| crystal | symmetry | functional | root-mean-square displacement of Ba along one axis at 298 K [angstrom] | root-mean-square displacement of Se along one axis at 298 K [angstrom] | root-mean-square displacement of O along one axis at 298 K [angstrom] |
|---|---|---|---|---|---|
| tetragonal BaSeO$_4$ | I4$_1$/a, #88 | r²SCAN | 0.112 | 0.099 | 0.141 |